Simulation summary

| Crystal | Symmetry | System | Method | Remark | Surface energy σ [J m-2] | measured |
|---|---|---|---|---|---|---|
| K2NiF6 | Fm-3m | (110) surface, 8.6 Å film | r2SCAN meta-GGA | - | 0.25 | - |
| Mg3SnSe4 | I-42m | (100) surface, 6.1 Å film | r2SCAN meta-GGA | - | 0.70 | - |
| Ag2Au3In | Pmmn, No. 59 | (100)-oriented surface, 9.6 Å slab | r2SCAN meta-GGA | - | 0.77 | - |
| Ge2Pt2Zn | P-3m1, No. 164 | (11-20)-oriented surface, 8.6 Å slab | r2SCAN meta-GGA | - | 0.78 | - |
| CoGa2Ru | Fm-3m, No. 225 | (110)-oriented surface, 6.2 Å slab | DFT-LDA | doubtful | 2.05 | - |
| Fe2SiTi | Fm-3m, No. 225 | (110)-oriented surface, 9.9 Å slab | PET-OMat-S (machine-learned potential) | - | 2.59 | - |
| Cu2F6La | C2/m, No. 12 | (110)-oriented surface, 14.7 Å slab | WC | doubtful: it includes the strain energy of another functional's geometry | 0.33 | - |
| Cu2GeHgS3Se | Cm, No. 8 | (010)-oriented surface, 3.9 Å slab | r2SCAN meta-GGA | - | 0.45 | - |
| Zr5Mo | P4/mmm | (110) surface, 9.3 Å film | r2SCAN meta-GGA | - | 1.58 | - |
| GdZnSn2 | P4/nmm | (101) surface, 11.9 Å film | MACE-MPA-0 (machine-learned potential) | - | 0.74 | - |
| AlPd | P2_13, No. 198 | (110)-oriented surface, 6.9 Å slab | HSE06 hybrid DFT | doubtful: it includes the strain energy of another functional's geometry | 1.83 | - |
| ordered Ga0.75Al0.25P0.5Sb0.5 | R3m, No. 160 | (11-20)-oriented surface, 4.1 Å slab | HSE06 hybrid DFT | doubtful: it includes the strain energy of another functional's geometry | 0.43 | - |
| Rb2TiCl4Br2 | I4/mmm | (100) surface, 14.3 Å film | DFT (PBEsol) | - | 0.09 | - |
| Ni2P2Yb | I4/mmm, No. 139 | (100)-oriented surface, 11.5 Å slab | HSE06 hybrid DFT | doubtful: it includes the strain energy of another functional's geometry | 1.36 | - |
| CoFeNi3 | I4mm, No. 107 | (110)-oriented surface, 5.2 Å slab | r2SCAN+rVV10 | - | 2.83 | - |
| AlGaInP3 | Cmc2_1, No. 36 | (110)-oriented surface, 11.6 Å slab | r2SCAN+D3(BJ) | - | 0.93 | - |
| Ag2CdS3SiTe | Cm, No. 8 | (010)-oriented surface, 15.7 Å slab | TM | doubtful: it includes the strain energy of another functional's geometry | 0.37 | - |
| ordered Ga0.5Al0.5BP2 | Cm, No. 8 | (010)-oriented surface, 5.2 Å slab | r2SCAN meta-GGA | - | 1.13 | - |
| Br3Cs | R-3m, No. 166 | (11-20)-oriented surface, 12.8 Å slab | r2SCAN meta-GGA | - | 0.09 | - |
| AgMg6Pt5 | P2/m, No. 10 | (001)-oriented surface, 20.5 Å slab | HISS | doubtful: it includes the strain energy of another functional's geometry | 1.34 | - |
| GeSi5C2 | P3m1 | (11-20) surface, 6.7 Å film | mBEEF | doubtful: it includes the strain energy of another functional's geometry | 0.64 | - |
| RbMoTeO6 | P312 | (11-20) surface, 8.0 Å film | DFT (PBEsol) | - | 0.30 | - |
| BeCd4Te5 | Imm2 | (100) surface, 6.7 Å film | DFT (PBEsol) | - | 0.29 | - |
| Cr4FeNb5 | P4/mmm, No. 123 | (110)-oriented surface, 6.5 Å slab | HSE03 | doubtful: it includes the strain energy of another functional's geometry | 1.94 | - |
| Cl5Cs2Tl | I4mm, No. 107 | (100)-oriented surface, 7.7 Å slab | SOGGA | doubtful: it includes the strain energy of another functional's geometry | 0.08 | - |
| Mo2TaTi | Cmcm, No. 63 | (001)-oriented surface, 4.5 Å slab | r2SCAN meta-GGA | - | 2.62 | - |
| Ca3GaIn2Mg3 | P-62m, No. 189 | (10-10)-oriented surface, 6.9 Å slab | PET-OMat-S (machine-learned potential) | - | 0.72 | - |
| Au2InSb | P-6m2, No. 187 | (11-20)-oriented surface, 6.5 Å slab | MACE-MPA-0 (machine-learned potential) | - | 0.54 | - |
| CuIrSrZn | R3m, No. 160 | (11-20)-oriented surface, 10.7 Å slab | r2SCAN+SOC | - | 1.15 | - |
| SnTe2 | P-3m1, No. 164 | (10-10)-oriented surface, 11.1 Å slab | optPBE-vdW | - | 0.38 | - |
| Au | Im-3m | (311) surface, 6.4 Å film | r2SCAN+SOC | doubtful: it includes the strain energy of another functional's geometry | 0.97 | Au (fcc, Fm-3m): mean surface energy = 1.4 J/m² (solid surface tension) |
| Cl4Cs2F2Ge | I4/mmm, No. 139 | (100)-oriented surface, 7.0 Å slab | SevenNet-l3i5 (machine-learned potential) | - | 0.06 | - |